Calculated properties

Ba₂CPNI₂ (Cm); TASK (remark: doubtful); hole effective mass (harmonic mean over directions) 1.751 m0